Q: What does DD-PBE0 on HSE06 geometries give for an oxygen-on-nitrogen substitution paired with an aluminum-site vacancy in aluminum nitride (AlN) (charge 0, spin 1, about Cs symmetry, nucleus: Al with 4 N at 1.82 to 1.92 Å, 3.14 Å from the atom with the most spin, mean of 2 alike) (remark: the isotropic part lacks core polarization)?
A: The isotropic ²⁷Al hyperfine coupling a is -4.67 MHz and the axial ²⁷Al hyperfine coupling b (A∥ = a + 2b) is -0.24 MHz.

Q: What does r2SCAN on HSE06 geometries give for a phosphorus-on-oxygen substitution in alpha-Al₂O₃ (space group R-3c) (charge 0, spin 1/2, about C2 symmetry, nucleus: Al with 5 O at 1.78 to 2.12 Å and 1 P at 2.12 Å, 2.12 Å from the atom with the most spin, mean of 2 alike) (remark: the isotropic part lacks core polarization)?
A: The isotropic ²⁷Al hyperfine coupling a is -24.5 MHz and the axial ²⁷Al hyperfine coupling b (A∥ = a + 2b) is 0.96 MHz.

Q: What does DD-PBE0 on HSE06 geometries give for Al on Si's site next to a vacancy of O in α-quartz SiO2 (space group P3221) (charge 0, spin 1/2, about C1 symmetry, nucleus: Al with 3 O at 1.67 to 1.69 Å, part of the defect, 3.09 Å from the atom with the most spin) (remark: this charge is never the stable one; the isotropic part lacks core polarization)?
A: The isotropic ²⁷Al hyperfine coupling a is 51.1 MHz and the axial ²⁷Al hyperfine coupling b (A∥ = a + 2b) is 7.57 MHz.